Computed values

At the DD-PBE0 on HSE06 geometries level, the V(N)–Ca(Al) pair in wurtzite AlN (P6₃mc) (charge +1, spin 1/2, about Cs symmetry, nucleus: N with 4 Al at 1.85 to 1.91 Å, 1.85 Å from the atom with the most spin, mean of 2 alike) shows an isotropic part of the nitrogen-14 hyperfine tensor of 7.96 MHz, an axial part b of the ¹⁴N hyperfine interaction (A∥ = a_iso + 2b) of 1.90 MHz, an e²Qq/h (¹⁴N) of 0.44 MHz and a net spin within the atom's Voronoi cell of 0.037 electrons.